First-principles data

With DFT (PBEsol), we obtain for Au3Cr [Pm-3m, #221] (biaxially strained by -1% in the (001) plane) an E_strained − E_unstrained of 1.218 meV/atom and an average in-plane stress (σxx + σyy)/2 (tensile > 0) of -1.110 GPa.
With DFT (r2SCAN), we obtain for Ti2BiScBa2O9 [Cmmm, #65] (remark: doubtful) a directionally averaged hole effective mass (harmonic mean) of 1.357 m₀.
With r2SCAN+rVV10, we obtain for wurtzite magnesium telluride a directionally averaged hole effective mass (harmonic mean) of 0.500 m₀.
With MACE-MPA-0 (machine-learned potential), we obtain for NiPdPt2Co2 [P4mm, #99] (biaxially strained by +0.75% in the (001) plane) a V/N of 13 Å3/atom.
Calculations on NbSI2 [C2] with HSE06+D3 yield a mean distance between the iodine site and the 2 closest atoms of 2.820 Å.
Calculations on Al10RhCuNi8 [I4/mmm, #139] (biaxially strained by +4.5% in the (001) plane) with DFT (r2SCAN) yield an a-axis length of 4.245 Å, a c of 27.66 Å, a D_calc of 6.037 g/cm^3, an average nearest-neighbour interatomic distance of 2.521 Å, a distance from nickel to the closest atom in its first coordination shell of 2.509 Å and a longest Ni bond length in the first coordination shell of 2.535 Å.
Calculations on ZnCdTe2 [P-4m2, #115] with PET-OMAD-S (machine-learned potential) yield a V/N of 31 Å3/atom.
With HISS, we obtain for CuMn4C2As [P-6m2, #187] a computed energy gap of 0.0 eV.
With rev-vdW-DF2, we obtain for GaIn7Se4S4 [P3m1, #156] (uniaxially strained by +1.5% along [0001]) a computed energy gap of 0.5 eV.
Calculations on NiVGe [Pnma, #62] with BEEF-vdW yield a density of states within about 0.4 eV of the Fermi energy of 0.811 states/eV per atom.
Calculations on Li9NS3 [Pm-3m, #221] with DFT-LDA yield a V/N of 12 Å3/atom.
With AM05, we obtain for tetragonal SrSnO3 [I4/mcm] (remark: doubtful) a directionally averaged hole effective mass (harmonic mean) of 1.786 m₀.
Calculations on ZrAuSn [P63mc] with DFT (r2SCAN) yield an E_form of -0.5 eV atom⁻¹.
With OFR2, we obtain for LuBiAl2O6 [P4/mmm] a me* of 0.41 m₀.
With hybrid DFT (HSE06), we obtain for VLuPO [Pmma, #51] (biaxially strained by -1% in the (100) plane) a max. atomic spin moment ms of 2.159 Bohr magnetons, an E_strained − E_unstrained of 2.830 meV/atom and an average in-plane stress (σxx + σyy)/2 (tensile > 0) of -2.682 GPa.
Calculations on Pd2Fe3Mn2 [I4mm, #107] with PET-OMat-S (machine-learned potential) yield a K0 of 138 GPa.